Simulation summary

Calculations on CsSbCl6 (R-3) (under biaxial strain of -1.2% in the (0001) plane) with RS-DDH yield a calculated minimum direct energy gap of 4.890 eV. Calculations on KLiCdS2 (P3m1) with GGA-PBEsol yield a ΔH_f of -1.07 eV/atom. With SCAN0, we obtain for ZnCd2Mg3Se6 (P-4m2) a calculated minimum direct energy gap of 3.491 eV. With r²SCAN+rVV10, we obtain for AlRhPd2 (P4/mmm) a volume per atom of 14.1 Å3/atom. Calculations on RhIr2Ta3Zr6 (Cmmm) (under biaxial strain of +0.75% in the (100) plane) with SG4 yield a volume per atom of 18.6 Å3/atom. Calculations on Ga2Li2S3Se (C2) with GGA-PBEsol yield a mean clamped-ion dielectric constant of 5.293 and a direction-averaged n(0) of 2.301. Calculations on Au2LaSrP2 (P-3m1) (-1.2% uniaxial strain parallel to [11-20]) with r²SCAN+rVV10+SOC yield a density of electronic states g(E) within roughly 0.2 eV on either side of the Fermi level of 0.330 states/eV per atom, a strain energy per atom of 1.465 meV/atom and a uniaxial stress (tension positive) of -1.748 GPa. With r²SCAN, we obtain for Pb4GeCSn2 (R3m) a mass per unit volume of 7.400 g/cm³, a mean nearest-neighbour distance of 2.591 Å, a lattice parameter along the a axis of 4.457 Å, a cell length c of 45.04 Å, a nearest-neighbor distance averaged over Ge atoms of 1.923 Å and a nearest-neighbor distance averaged over C atoms of 1.923 Å.